formula & space group & case & functional & result \\
\hline
Hf2PtS3Se3 & - & P substituting for Se (site 1 of 3) in a sheet, 1 in 9 & DFT (r2SCAN) & cell length a 3.640 angstrom; unit-cell edge length b 18.43 angstrom; geometric thickness (center to center of the outermost atoms) 3.347 angstrom; ⟨d⟩ from the doped site to its 3 NNs 2.533 angstrom; relative change in area per atom -1.532 % \\
PdV3Nb5 & Imm2 & - & MACE-MPA-0 (machine-learned potential) & transverse wave speed cT in a polycrystalline solid 2.285 km s⁻¹; ΘD (elastic) 303.4 K \\
cubic dilithium sulfide & - & - & HSE06@PBE & theoretical direct gap Eg,dir 5.407 eV \\
AgScSrTe3 & P21/m & - & PET-OMat-S (machine-learned potential) & frequency of the lowest Γ-point optical mode (negative values denote imaginary frequencies) 32.79 cm-1 \\
Ru2NbTa3 & Amm2 & - & MACE-MPA-0 (machine-learned potential) & K0 263 GPa \\
La2GeBr2 & P-3m1 & Br_La^0, simulation box of 35 atoms & rev-vdW-DF2 & theoretical HOMO-LUMO energy gap ΔEHL 0.106 eV \\
Al2BaSe2Te2 & Cccm & - & DFT (r2SCAN) & hole effective mass (harmonic mean over directions) 0.686 m_e \\
InAl2PSb2 & P3m1 & neutral Al-on-Sb antisite (next to 1 Al and 3 In), 54-atom cell, from the pure elements & PET-OMat-S (machine-learned potential) & defect formation energy 1.12 eV \\